Compound & Space group & Method & Mean free path of conduction electrons at 300 K with the r2SCAN meta-GGA [nm] \\
\hline
orthorhombic Sc$_{6}$Ru$_{5}$Ag & Immm, No. 71 & phonons alone in r2SCAN, at 300 K & 14.2 \\